Crystal; Symmetry; Theory; ΔEf [eV per atom]
Zr3Se; P4_2/n; r2SCAN meta-GGA; -0.8
Sr5Pt2CuAgSb4Cl2; P2/m; r2SCAN+rVV10; -1.3
VReO6; R3; r2SCAN+U; -2.0
Cu21Mn3Si3O12(PO4)5; P1; r2SCAN meta-GGA; -1.4
NaGdGe28Te6Se24; Pm; r2SCAN meta-GGA; -0.2
PdRhSe2S2; Pca2_1; r2SCAN meta-GGA; -0.4
Pt4Br7F9; P2; rev-vdW-DF2; -0.9
BaGdO3; R-3c; r2SCAN meta-GGA; -2.9
half-Heusler SmPtSb; -; r2SCAN meta-GGA; -1.3
Sc3AsSe; P4/nmm; r2SCAN meta-GGA; -1.4
KTh2Ga2Ge2N2; R-3m; r2SCAN+rVV10; -1.0
CuMg12Ni4ScO18; P4/nmm; r2SCAN+U; -2.6
SrFeIr3In2Ge4; Cm; r2SCAN meta-GGA; -0.4
CeNiSb; P6_3/mmc; r2SCAN meta-GGA; -0.9
Sc2Co3Si5; C2/c; r2SCAN meta-GGA; -0.7
SrCa2SiO5; P-4c2; r2SCAN meta-GGA; -3.3